Computed values

Q: What does MS1 give for Ga2CuTi6 [No. 189] (on the lattice of Sc6CuGa2)?
A: The computed band gap is 0.00 eV.

Task: estimate the r²SCAN result for ZrSiC2 [No. 160] (remark: doubtful).
Answer: hole mass (harmonic mean over directions) 2.565 m_e

Q: What does Stillinger-Weber (force field) give for HgZn3S2Se2 [R3m] (+2% biaxial strain in the (0001) plane)?
A: The volume is 22.9 Å³/atom.

Q: What does BEEF-vdW give for Al4CoCu5 [No. 123]?
A: The density of states within about 0.2 eV of the Fermi level is 0.493 states/eV per atom, the spin polarisation near the Fermi level is -32.44 % and the largest spin moment on one atom is 1.305 μB.

Task: estimate the rVV10 result for TiZrTaSe6 [P3m1].
Answer: density of states within about 0.2 eV of the Fermi level 0.424 states/eV per atom, shear modulus (Hill average) 24.18 GPa, Young's modulus (Hill average) 59.98 GPa, elastic constant C11 108.6 GPa, elastic constant C12 25.53 GPa and elastic constant C13 14.44 GPa

Q: What does GGA-PBEsol give for ZrCaLi2As4 [No. 99] (-0.75% biaxial strain in the (110) plane)?
A: The volume is 18.4 Å³/atom.

Q: What does SOGGA11-X give for NiBa3O4 [No. 167] (remark: doubtful: the step to a band edge, which was taken from another method's bands, may not hold here)?
A: The computed band gap is 5.99 eV.

Task: estimate the GGA-PBEsol result for Ru5Rh3 [No. 10] (at 6 GPa).
Answer: volume 13.2 Å³/atom

Task: estimate the PET-OMat-S+D3(BJ) (machine-learned potential) result for Ba3As2Bi [No. 189].
Answer: shear modulus (Hill average) 13.70 GPa, Young's modulus (Hill average) 35.80 GPa, elastic constant C11 50.77 GPa, elastic constant C12 29.56 GPa, elastic constant C13 14.12 GPa and elastic constant C33 60.76 GPa

Task: estimate the SevenNet-0 (machine-learned potential) result for TaMo7 [P4/mmm] (-2.4% uniaxial strain along [110]).
Answer: energy relative to the unstrained cell 3.680 meV/atom and uniaxial stress, positive in tension -3.024 GPa

Task: estimate the r²SCAN+D3(BJ) result for C2H8BrN [C2/m] (on the lattice of C2H8IN).
Answer: computed band gap 5.19 eV

Q: What does LDA give for BaSrAl2F10 [C2] (remark: doubtful)?
A: The hole mass (harmonic mean over directions) is 6.512 m_e.

Q: What does r²SCAN+D3(BJ) give for CBr4N2S3 [Pna21] (at 1 GPa)?
A: The computed smallest direct gap is 1.448 eV.

Q: What does GGA-PBEsol give for Sn3Pb3S4Se2 [No. 156] (-1% uniaxial strain along [11-20])?
A: The volume is 25.4 Å³/atom.

Q: What does PET-OMat-S (machine-learned potential) give for Ga4Mn3 [No. 71]?
A: The formation energy is 0.00 eV/atom.

Task: estimate the r²SCAN result for SnPb7S6Se2 [No. 12] (-1% biaxial strain in the (100) plane).
Answer: energy relative to the unstrained cell 1.461 meV/atom and mean in-plane stress, positive in tension -0.835 GPa